MoF₆(ads) → MoF₅(ads) + F(ads) on Mo₃Si(110) (Si termination, I precoverage 5.2 nm⁻²) (1.35 nm² cell) was studied in rev-vdW-DF2, where its dTS(Mo-F), breaking bond equals 3.33 Å, its magnitude of the imaginary vibrational wavenumber at the saddle point, slab kept rigid equals 26 cm-1, its transition-state net Bader charge of the adsorbate equals -1.38 e and its change in forward activation energy on including zero-point energy equals 0.00 eV.
the loss of one F atom from adsorbed MoF₅ to the Mo(110) surface, leaving MoF₄* and F*, at a hydrogen precoverage of 10.7 atoms per nm² (1.12 nm² cell) was studied in rev-vdW-DF2, where its dTS(Mo-F), breaking bond equals 2.14 Å, its magnitude of the imaginary vibrational wavenumber at the saddle point, slab kept rigid equals 29 cm-1, its transition-state net Bader charge of the adsorbate equals -1.46 e and its change in forward activation energy on including zero-point energy equals -0.01 eV.